According to rev-vdW-DF2, the band of the C-H stretch of CH bonded to two C and Hf (5 modes per cell) at the reacting site before the step O-Hf(C5H5)(NMe2)(OH)* + H2O → O-Hf(C5H5)(OH)2* + HNMe2 (earlier: HfCp(NMe2)3 binds at O-H and loses NMe2 as HNMe2, then H2O replaces the grafted group's NMe2 with OH, releasing HNMe2) on Q³ α-cristobalite SiO2(101) surface (4.9 SiOH nm⁻²) (1.6 nm² supercell) (remark: not checked against measurements) has an infrared intensity (per cell, field normal to the surface) of 1.6 km/mol.